| Compound | Symmetry | System | Theory | ω at 50% κ_ph accumulation (100 nm grains) [cm⁻¹] | ω at 90% κ_ph accumulation (100 nm grains) [cm⁻¹] |
|---|---|---|---|---|---|
| double perovskite Sr2HoRuO6 | - | calculated at 300 K | r2SCAN meta-GGA | 71 | 199 |
| MnCrSb2O8 | Cmmm | at 300 K | r²SCAN+U | 141 | 308 |
| ZnGeAs2 | P-4m2, no. 115 | calculated at 600 K | r2SCAN meta-GGA | 71 | 141 |
| MnRuO4 | I41md, no. 109 | calculated at 300 K | r²SCAN+U | 134 | 271 |